At the GGA-PBEsol level, PdAuAgIn (Pmmm) shows a density of electronic states g(E) within roughly 0.2 eV on either side of the Fermi level of 0.412 states/eV per atom, a ⟨v_F⟩ of 7.467 10⁵ m/s, a Hill shear modulus of 33.52 GPa, a Young's modulus (Voigt–Reuss–Hill average) of 93.18 GPa, a free-carrier plasma energy averaged over all directions of 6.888 eV and a direction-averaged ρλ of 9.308 10⁻¹⁶ Ω m². At the DFT-LDA level, ZrTaNb2 (Fm-3m) shows a density of electronic states g(E) within roughly 0.2 eV on either side of the Fermi level of 1.688 states/eV per atom and a ⟨v_F⟩ of 4.503 10⁵ m/s. At the DFT-LDA level, HfNi6Ga (P4/mmm) shows a density of electronic states g(E) within roughly 0.2 eV on either side of the Fermi level of 0.720 states/eV per atom. According to OFR2, HfZrS3Te (P3m1) (+1.5% biaxial strain in the (0001) plane, other dimensions held) has a density of electronic states g(E) within roughly 0.2 eV on either side of the Fermi level of 0.193 states/eV per atom. According to rVV10, CaF2-type cobalt disilicide (uniaxially strained by -3% along [111]) has a density of electronic states g(E) within roughly 0.2 eV on either side of the Fermi level of 0.361 states/eV per atom, a ⟨v_F⟩ of 7.095 10⁵ m/s, an E_strained − E_unstrained of 9.216 meV atom⁻¹ and a uniaxial stress σ (positive in tension) of -7.265 GPa. According to HSE12s, CrB (Cmcm) has a density of electronic states g(E) within roughly 0.2 eV on either side of the Fermi level of 0.421 states/eV per atom and a ⟨v_F⟩ of 4.938 10⁵ m/s. At the WC level, LiPdAu6 (I4/mmm) shows a density of electronic states g(E) within roughly 0.2 eV on either side of the Fermi level of 0.317 states/eV per atom. At the HSE06+D3(BJ) level, Pd3TeS3Se2 (P3m1) shows a density of electronic states g(E) within roughly 0.2 eV on either side of the Fermi level of 0.281 states/eV per atom. At the SCAN+rVV10 level, BaIr2As2 (I4/mmm) shows a density of electronic states g(E) within roughly 0.2 eV on either side of the Fermi level of 0.514 states/eV per atom. At the GGA-PBEsol level, Sn6SiC (P3m1) (-0.75% isotropic strain within the (0001) plane) shows a density of electronic states g(E) within roughly 0.2 eV on either side of the Fermi level of 0.322 states/eV per atom, an E_strained − E_unstrained of 0.941 meV atom⁻¹ and an average in-plane stress (tensile positive) of -0.712 GPa. According to DFT-LDA, W4Ni3 (P6/mmm) has a density of electronic states g(E) within roughly 0.2 eV on either side of the Fermi level of 1.151 states/eV per atom. According to PBEsol+SOC, FeCo4Pd (P2/m) has a density of electronic states g(E) within roughly 0.2 eV on either side of the Fermi level of 0.951 states/eV per atom, a highest spin moment of any atom of 2.732 μ_B and a maximum absolute site-resolved orbital moment m_orb of 0.085 μ_B. According to OFR2, Nb5AlC2 (P-6m2) has a density of electronic states g(E) within roughly 0.2 eV on either side of the Fermi level of 0.605 states/eV per atom. According to HSE06+D3(BJ), tantalum(IV) sulfide (TaS2) (R-3m) (strained +4.5% in shear between [11-20] and [1-100]) (remark: doubtful: the k-mesh, or the interpolation on it, may be too coarse) has a density of electronic states g(E) within roughly 0.2 eV on either side of the Fermi level of 0.393 states/eV per atom. According to r²SCAN, Li2RhGa (F-43m) has a density of electronic states g(E) within roughly 0.2 eV on either side of the Fermi level of 0.314 states/eV per atom, a ⟨v_F⟩ of 8.165 10⁵ m/s, a free-carrier plasma energy averaged over all directions of 6.664 eV and a direction-averaged ρλ of 9.615 10⁻¹⁶ Ω m². At the SCAN level, Nb3TiC2Sn2 (P3m1) shows a density of electronic states g(E) within roughly 0.2 eV on either side of the Fermi level of 0.454 states/eV per atom. At the PBEsol+SOC level, RhPdAg4 (Pmmm) shows a density of electronic states g(E) within roughly 0.2 eV on either side of the Fermi level of 0.577 states/eV per atom, a highest spin moment of any atom of 0.471 μ_B and a maximum absolute site-resolved orbital moment m_orb of 0.090 μ_B. According to GGA-PBEsol, Nb4C3N (Cmmm) (using the Hf4C3N cell parameters) has a density of electronic states g(E) within roughly 0.2 eV on either side of the Fermi level of 0.309 states/eV per atom. According to GGA-PBEsol, BaYNi2Si2 (P4mm) has a density of electronic states g(E) within roughly 0.2 eV on either side of the Fermi level of 0.624 states/eV per atom, a Hill shear modulus of 29.61 GPa, a Young's modulus (Voigt–Reuss–Hill average) of 72.94 GPa, a stiffness matrix element C11 of 137.7 GPa, a stiffness matrix element C12 of 27.21 GPa and a stiffness matrix element C13 of 30.88 GPa. At the DFT-LDA level, ZrGa2 (Cmcm) shows a density of electronic states g(E) within roughly 0.2 eV on either side of the Fermi level of 0.604 states/eV per atom. According to r2SCAN+D3(BJ)-ATM, CuIn (P6/mmm) has a density of electronic states g(E) within roughly 0.2 eV on either side of the Fermi level of 0.312 states/eV per atom. At the WC level, ScPd2Si2 (I4/mmm) shows a density of electronic states g(E) within roughly 0.2 eV on either side of the Fermi level of 0.568 states/eV per atom. According to HSE, CaAu2AlS4 (I-42m) has a density of electronic states g(E) within roughly 0.2 eV on either side of the Fermi level of 0.234 states/eV per atom. At the HSE level, CuAuSn (F-43m) (using the CuInSn cell parameters) shows a density of electronic states g(E) within roughly 0.2 eV on either side of the Fermi level of 0.323 states/eV per atom and a ⟨v_F⟩ of 13.21 10⁵ m/s. At the r²SCAN level, Y3IrNi2Al3 (P-62m) (using the Y3IrPd2Al3 cell parameters) shows a density of electronic states g(E) within roughly 0.2 eV on either side of the Fermi level of 0.745 states/eV per atom. According to HSE, TaRh2Al (P4/mmm) (using the WRh2Al cell parameters) has a density of electronic states g(E) within roughly 0.2 eV on either side of the Fermi level of 0.356 states/eV per atom and a ⟨v_F⟩ of 8.033 10⁵ m/s. According to optB88-vdW, Ba2Pd2SiGe5 (Amm2) has a density of electronic states g(E) within roughly 0.2 eV on either side of the Fermi level of 0.384 states/eV per atom. According to HSE, Ag2PS4 (I-42m) has a density of electronic states g(E) within roughly 0.2 eV on either side of the Fermi level of 0.436 states/eV per atom. According to MS2, Ca4CuZn (P4/mmm) has a density of electronic states g(E) within roughly 0.2 eV on either side of the Fermi level of 0.927 states/eV per atom. At the HSE level, YNiAuZn (R3m) (using the YNiCuZn cell parameters) shows a density of electronic states g(E) within roughly 0.2 eV on either side of the Fermi level of 0.424 states/eV per atom and a ⟨v_F⟩ of 6.658 10⁵ m/s. At the LDA (VWN) level, diiron silicide (Fe2Si) (P-3m1) (strained +2.25% in shear between [0001] and [11-20]) shows a density of electronic states g(E) within roughly 0.2 eV on either side of the Fermi level of 0.653 states/eV per atom, a spin polarization near the Fermi level of 39.74 % and a highest spin moment of any atom of 2.435 μ_B. At the HSE12s level, Ti6Al2C (P-62m) (on the lattice of Ti6Ga2C) shows a density of electronic states g(E) within roughly 0.2 eV on either side of the Fermi level of 0.430 states/eV per atom.